| Compound | Case | Method | Remark | Activation barrier from the adsorbed reactant [eV] |
|---|---|---|---|---|
| formation of Ru(acac)* and acac* from Ru(acac)2* on Ru(101̄5) | acac: acetylacetonate | rev-vdW-DF2 | this method missed its lab check; the barrier may be too low, as DFT didn't follow the whole path | 0.31 |
| the reaction cyclo[C(CHCH)CCHCHCHCH]* → cyclo[C(CHCH)CCCHCHCH]* + H* on Mo(321) | - | optB88-vdW//rev-vdW-DF2 | the same calculation in rev-vdW-DF2 missed its lab check | 0.18 |